Computed values

formula  system  functional  remark  impurity segregation energy at the most favourable site with respect to a substitutional lattice site in bulk CuAl2 (negative = exothermic) [eV]
θ-CuAl2 with Ti substituted on Al sites at the (101)[010] symmetric tilt grain boundary  solute concentration at the boundary of 1 atom/0.92 nm²  r²SCAN  not checked against measurements; a lower structure of the clean boundary exists  -0.12